DFT results

Formula; Symmetry; System; Theory; Result
MgHg3Se2Te2; Cmm2; -; DFT-PBEsol; average volume per atom 31.0 Å^3/atom
Mg2LaAs2; P-3m1; -; DFT-r2SCAN; ΔHf -1.13 eV atom⁻¹
In7Sn2; P-31m; -; DFT-PBEsol; density of states within about 0.4 eV of the Fermi energy 0.445 states/eV per atom
Ce2PdZnO6; R-3; -; TASK; largest local magnetic moment (spin contribution) 0.840 μ_B
ScIn2AlN4; Cmmm; P = 3 GPa; DFT-HSE06; average volume per atom 11.1 Å^3/atom
Ag2ZnPbS4; I-4; -; GAM; average volume per atom 25.7 Å^3/atom
TaTiMo2; C2/m; -; DFT-PBEsol; ρ(300 K) 14.4 μΩ·cm
magnesium sesquicarbide (Mg2C3); C2/m; +1.2% strain applied along the [001] axis; DFT-HSE06; "computed direct gap Eg,dir 2.963 eV; strain energy 0.369 meV per atom; applied uniaxial stress (σ > 0 for tension) 0.917 GPa"
Sc2Si; P-62m; -; DFT-HSE06; density of states within about 0.2 eV of the Fermi energy 0.785 states/eV per atom
tantalum pentoxide (Ta2O5); Pmmn; ε_biax = -2% in the (001) plane; r²SCAN+SOC; "strain energy 17.39 meV per atom; mean biaxial stress (tension positive) -9.972 GPa"
Ti3Zn2Ga; P4/mmm; ε_biax = +0.75% in the (001) plane; DFT-HSE06; "density of states within about 0.2 eV of the Fermi energy 0.691 states/eV per atom; strain energy 0.902 meV per atom; mean biaxial stress (tension positive) 0.985 GPa"
TaW3Mo4; Pmmm; ε_biax = -1.5% in the (100) plane; DFT-HSE06; computed Eg 0.00 eV